DFT results

When Na2BeH4 in P21/m is calculated with DFT-r2SCAN, the net moment is 0.00 μB per atom.

We ran r2SCAN+rVV10 on CsRbPd2Te4 in P2/c and found that its net moment is 0.00 μB per atom.

When TcZr₂ in I4/mmm is calculated with DFT-PBEsol, the net moment is 0.00 μB per atom.

We ran r2SCAN+rVV10 on Sn₄CdTe₅ in R3̄m and found that its net moment is 0.00 μB per atom.